DFT results

Crystal  Space group  Method  Average volume per atom [A^3/atom]
Al2Co10Mo2NbTa  Imm2  DFT-r2SCAN  12
Mg6ZnHgSe6Te2  Cm  DFT-r2SCAN  28
CuMg2Ca2Se5  Imm2  DFT-PBEsol  22
Ni2Mo  I4/mmm  DFT-r2SCAN  12